According to HSE06, Rb2AuF5 [P4/mmm] (on the lattice of Rb2CuF5) has a mean density of states in a window of roughly ±0.2 eV centred on E_F of 0.577 states/eV per atom. At the optB88-vdW level, BaPtZn2Si [I4mm, #107] shows a mean density of states in a window of roughly ±0.2 eV centred on E_F of 0.421 states/eV per atom. At the WC level, BiCuO4 [Cmmm] (+0.5% biaxial strain in the (001) plane) shows a mean density of states in a window of roughly ±0.2 eV centred on E_F of 0.400 states/eV per atom. According to PBEsol, W2TaNbC4 [Pmmm, #47] has a mean density of states in a window of roughly ±0.2 eV centred on E_F of 0.406 states/eV per atom, a polycrystalline shear modulus in the Voigt-Reuss-Hill approximation of 214.7 GPa, a polycrystalline Young's modulus (Hill) of 537.2 GPa, a ν_H of 0.251, a polycrystalline longitudinal sound velocity of 6.913 km/s and a transverse elastic wave velocity in the polycrystal of 3.985 km/s.